Simulation summary

We ran DFT (r2SCAN) on a C dopant on an O site (3-fold site) in monoclinic barium bismuthate (space group C2/m) (16.7% C-doped) and found that its lattice constant a is 10.66 Å, its cell parameter along the b axis is 6.161 Å, its average distance from the impurity site to the 2 nearest atoms is 2.204 Å and its per-atom volume change ΔV/V0 is 0.300 %.

When SrNiTeO6 (space group P312) is calculated with hybrid DFT (HSE06), the lattice constant a is 4.995 Å, the lattice parameter c is 5.460 Å, the D_calc is 5.207 g/cm^3, the avg. NN distance rNN is 1.941 Å and the smallest interatomic separation is 1.861 Å.